DFT results

Crystal	Symmetry	Case	Method	Remark	Result
orthorhombic NiCo$_3$Si$_2$	Pmn2$_1$	neutral Co antisite on the Si site (CoSi) (next to 7 Co and 3 Ni), 24-atom supercell, referenced to the pure elements	SOGGA	doubtful: it includes the strain energy of another functional's geometry	defect formation energy 2.47 eV
tetragonal SnCuPdPt	I$\bar{4}$m2	Ag dopant on a Pt site (AgPt), 1 out of 8	r2SCAN+rVV10	doubtful: it includes the strain energy of another functional's geometry	ΔE$_{sub}$ 1.24 eV
trigonal Sn$_2$TaSSe$_5$	P3m1	Pb dopant on a Sn site (PbSn) (next to 6 Se), 1 out of 8	r2SCAN+D3(BJ)	-	cell parameter a 3.701 angstrom; c lattice constant 18.51 angstrom; mean dopant–neighbour distance over the 6 closest atoms 2.760 angstrom; volume change per atom 0.573 %
orthorhombic ordered Hf$_{0.5}$Zr$_{0.5}$Se$_5$	Amm2	-	r2SCAN+D3(BJ)	-	mass per unit volume 5.616 g/cm3; mean nearest-neighbour (NN) spacing 2.540 angstrom; cell parameter a 12.34 angstrom; lattice constant b 3.692 angstrom; c lattice constant 13.76 angstrom; avg. distance from Zr to its 8 NNs 2.739 angstrom
orthorhombic Pu (plutonium)	Fddd	(010) facet, film thickness 4.1 Å	PBEsol	-	specific surface energy 2.48 J m-2
hexagonal ordered Hf$_{0.5}$Zr$_{0.5}$B$_2$	P6/mmm	Ti dopant on a Zr site (TiZr), 1 out of 4	HSEsol+SOC	-	N(E) within ~0.4 eV of E$_F$ 0.086 states/eV per atom
monoclinic ordered In$_{0.6}$Al$_{0.4}$P$_{0.6}$Sb$_{0.4}$	Cm	-	B1WC	-	theoretical widest band gap in the vicinity of the Fermi level 0.417 eV; theoretical electronic gap between occupied and empty levels 0.417 eV
orthorhombic ScAsO$_4$ (scandium arsenate)	Cmcm	-	HSE06+BSE	-	electron–hole binding energy of the lowest direct excitonic state 0.722 eV; n$_{BSE}$(589 nm) 1.976
monoclinic GeSiCSn	Pm	neutral Ge vacancy (VGe) (next to 1 Si and 3 Sn), periodic cell with 32 atoms	r2SCAN	-	N(E) within ~0.4 eV of E$_F$ 0.130 states/eV per atom
In5Ga3P8	Cm	Zn substituting for In (site 3 of 5), 1 in 15	HSE06	doubtful: differences from other cells or methods may come from unequal k-meshes, smearings or other settings	theoretical widest band gap in the vicinity of the Fermi level 1.350 eV
monoclinic NbZrTe$_4$	C2/m	neutral Nb vacancy (VNb), periodic cell with 36 atoms	r2SCAN	-	N(E) within ~0.4 eV of E$_F$ 0.480 states/eV per atom
orthorhombic Pd$_3$S(100) surface	Cmcm	film thickness 3.7 Å	HSE06	doubtful: it includes the strain energy of another functional's geometry	specific surface energy 1.28 J m-2
orthorhombic Ir$_3$B$_2$	Fdd2	neutral N interstitial defect (N$_\text{i}$), periodic cell with 30 atoms	TASK	-	N(E) within ~0.4 eV of E$_F$ 0.417 states/eV per atom
CrB-type scandium monosilicide	-	Au dopant on a Sc site (AuSc), 1 out of 14	BLYP	-	N(E) within ~0.4 eV of E$_F$ 0.547 states/eV per atom
hexagonal AlAu	P$\bar{6}$m2	Sn dopant on an Al site (SnAl), 1 out of 12	PBEsol+D3(BJ)	-	N(E) within ~0.4 eV of E$_F$ 0.283 states/eV per atom
tetragonal Ga$_2$AgNaS$_4$	I$\bar{4}$	neutral S antisite on the Ag site (SAg), periodic cell with 32 atoms	HSE06	doubtful	theoretical widest band gap in the vicinity of the Fermi level 1.566 eV
Sc2Mn2PbSi	Imma	-	MACE-MPA-0 (machine-learned potential)	-	formation energy per atom -0.28 eV atom⁻¹
rhombohedral ordered Hf$_{0.2}$Ti$_{0.8}$C	R$\bar{3}$m	neutral C vacancy (VC) (site 3 of 3), periodic cell with 40 atoms	PBEsol	-	N(E) within ~0.4 eV of E$_F$ 0.208 states/eV per atom
ScBN2	P3m1	(11-20) surface, 6.1 Å film	HSE06	-	electron affinity 1.27 eV
Ag4Cu	P4/mmm	(110) surface, 8.1 Å film	r2SCAN+D3(BJ)	doubtful	N(E) within ~0.2 eV of E$_F$ 0.250 states/eV per atom
Gd5V2O12	C2	neutral O vacancy (site 6 of 6), 38-atom cell	HSE06	doubtful	theoretical widest band gap in the vicinity of the Fermi level 2.134 eV
hexagonal AlCaAsO(11$\bar{2}$0) surface	P6$_3$mc	film thickness 5.8 Å	HSE06	-	specific surface energy 0.87 J m-2
tetragonal TiTl$_2$FCl$_4$	P4/mmm	neutral Cl vacancy (VCl), periodic cell with 32 atoms	PBEsol	-	N(E) within ~0.4 eV of E$_F$ 0.394 states/eV per atom; near-E$_F$ spin polarization 98.44 %; total magnetization of the cell 5 Bohr magnetons; largest atomic spin magnetic moment 0.909 Bohr magnetons
cubic Rh$_7$Sc$_4$Ge$_6$	Im$\bar{3}$m	-	PBEsol	-	N(E) within ~0.4 eV of E$_F$ 0.436 states/eV per atom
HfSn$_2$F$_8$	-	neutral Sn vacancy (VSn) in a sheet, 33-atom supercell, referenced to the pure elements	vdW-DF-C09	doubtful: it includes the strain energy of another functional's geometry	defect formation energy 3.53 eV
orthorhombic ordered SrBiCuS$_2$Te$_{0.5}$Se$_{0.5}$	Amm2	-	HSE06	doubtful: it includes the strain energy of another functional's geometry	alloy formation enthalpy from the Cmcm parent compounds SrBiCuS$_2$Se and SrBiCuS$_2$Te 5.261 meV/atom
orthorhombic PtNiCo$_6$Fe$_6$	Amm2	-	PBEsol	-	theoretical band gap E$_g$ 0.00 eV
TiPSe	-	(001)-oriented film, thickness ≈ 12 Å, indices referred to the ordered cell	PBEsol	-	E$_{vac}$ − E$_F$ 5.02 eV
rhombohedral NbTa$_2$HfC$_4$	R3m	W dopant on a Hf site (WHf), 1 out of 4	r2SCAN	-	cell parameter a 3.175 angstrom; c lattice constant 31.12 angstrom; mean dopant–neighbour distance over the 6 closest atoms 2.236 angstrom; volume change per atom -1.146 %
orthorhombic SnIn$_2$Ag$_5$	Pmmm	Zn dopant on an In site (ZnIn), 12.5% Zn-doped	r2SCAN	-	N(E) within ~0.4 eV of E$_F$ 0.294 states/eV per atom
tetragonal RuZr$_4$	I4/m	neutral Ru vacancy (VRu), periodic cell with 25 atoms	PBEsol+DMFT	-	largest screened d-shell local moment in the paramagnetic phase 0.031 Bohr magnetons; largest instantaneous d-shell magnetic moment 1.485 Bohr magnetons
cubic Cs$_3$ScF$_6$ (cesium hexafluoroscandate)	Fm$\bar{3}$m	-	rSCAN	doubtful: it includes the strain energy of another functional's geometry	formation energy per atom -3.53 eV atom⁻¹